Simulation summary

Q: What does r2SCAN give for WReSSe3 (space group P3m1) (remark: doubtful: it includes the strain energy of another functional's geometry)?
A: The heat of formation is -0.39 eV per atom.

Q: What does PBE give for LaHfPt2 (space group Amm2) (remark: doubtful: it includes the strain energy of another functional's geometry)?
A: The heat of formation is -0.93 eV per atom.

Task: estimate the rev-vdW-DF2 result for O9Pb3Sn2Zr (space group P4mm).
Answer: heat of formation -1.94 eV per atom

Q: What does SevenNet-0+D3(BJ) (machine-learned potential) give for PbAl2ZrO6 (space group P4/mmm)?
A: The heat of formation is -2.62 eV per atom.

Task: estimate the PBE result for Mn2MoTi (space group Fm-3m).
Answer: heat of formation -0.22 eV per atom

Q: What does rSCAN give for InGa2AlSe6 (space group Cm) (remark: doubtful: it includes the strain energy of another functional's geometry)?
A: The heat of formation is -0.67 eV per atom.

Task: estimate the r2SCAN result for Ba3HfSn2O9 (space group P4/mmm).
Answer: heat of formation -2.87 eV per atom

Q: What does r2SCAN give for CCrN2W2 (space group Imm2) (remark: not the ground state; doubtful: it includes the strain energy of another functional's geometry)?
A: The heat of formation is -0.13 eV per atom.

Q: What does PBE give for O6PbY2Zr (space group I-42m) (remark: doubtful: it includes the strain energy of another functional's geometry)?
A: The heat of formation is -2.67 eV per atom.

Task: estimate the PBE result for TaCr4C5 (space group R-3m) (spins ferromagnetic) (remark: doubtful: it includes the strain energy of another functional's geometry).
Answer: heat of formation -0.04 eV per atom

Q: What does rVV10 give for CdPbS2 (space group P-6m2)?
A: The heat of formation is -0.41 eV per atom.

Task: estimate the r2SCAN result for FeRu (space group Pm-3m) (remark: doubtful: it includes the strain energy of another functional's geometry).
Answer: heat of formation 0.09 eV per atom